DFT results

Q: What does B3LYP-D4/C-PCM give for the intermediate in the aqueous cleavage of the Si-Si bond of SiH2F-SiH3 (a cluster model of silicon) by acid hydrolysis with H3O⁺ (3 further explicit waters, etchant at 1 mol/L, associative path; at this point: adduct)?
A: The Si–Si distance to the leaving group is 2.348 angstrom, the new-bond length d(Si–O) is 2.425 angstrom and the ∠(new bond, bond to LG) is 82 deg.

Task: estimate the B3LYP-D4/C-PCM result for the second intermediate in the aqueous cleavage of the Si-Si bond of SiF3-Si(SiH3)2GeH3 (a cluster model of SiGe) by OH⁻ (3 further explicit waters, etchant at 1 mol/L, associative path; at this point: adduct).
Answer: Si–Si distance to the leaving group 2.422 angstrom

Q: What does B3LYP-D4/C-PCM give for the first intermediate in the aqueous cleavage of the Si-Si bond of SiF2-Si on an edge of a ten-atom cage cut from silicon and capped with H, as on a (100) face (a cluster model of silicon) by HF2⁻ with NH4⁺ (3 further explicit waters, etchant at 1 mol/L, its parts already together, associative path; at this point: adduct)?
A: The Si–Si distance to the leaving group is 2.354 angstrom.

Task: estimate the B3LYP-D4/C-PCM result for the second intermediate in the aqueous cleavage of the Si-Si bond of Si(OH)3-Si(SiH3)3 (a cluster model of silicon) by HF2⁻ (3 further explicit waters, etchant at 1 mol/L, associative path; at this point: with the bond broken and a new group on the center).
Answer: Si–Si distance to the leaving group 4.102 angstrom, new-bond length d(Si–F) 1.612 angstrom and ∠(new bond, bond to LG) 90 deg